Compound	Symmetry	Functional	Real relative permittivity (n² − k²) at 633 nm	Imaginary part of the relative permittivity at 633 nm
CuNi5Te8	F-43m	r²SCAN	-4.5	15
La<sub>2</sub>Pt<sub>2</sub>Bi	P4/mbm, No. 127	r2SCAN+rVV10	-1.2	15
HfNbMo2	Fm-3m	r²SCAN	-3.5	15
IrPtZn6	Fmmm	r²SCAN	-12	16